1. Ge2Te3 (space group P-31m): r2SCAN+rVV10 exfoliation energy 22.2 meV/Å², depth of a free layer's highest filled level below the vacuum's 5.107 eV, net moment of a free layer 0 μB per nm², calculated excess of a free layer's band gap over the crystal's 0.00 eV, step in the vacuum level across a free layer 0.00 eV